Calculated properties

According to PBE+D3(BJ), hcp Cu (P63/mmc) has a DOS within ~0.2 eV of E_F of 0.321 states/eV per atom, a mean Fermi speed of 9.707 10⁵ m/s and an energy relative to fcc of 8.03 meV atom⁻¹.

According to PET-MAD-S 1.6 (machine-learned potential), CsKCa2P2 (Pmmm) has an enthalpy of formation of -0.69 eV atom⁻¹.

According to DFT (PBEsol), Sn3Si3C4Ge2 (Cm) (+2% biaxial strain parallel to (001)) has a volume of 16.5 Å3/atom.

According to DFT (PBE), rock-salt hafnium monocarbide (-1% axial strain in the [001] direction) has a volume of 12.5 Å3/atom.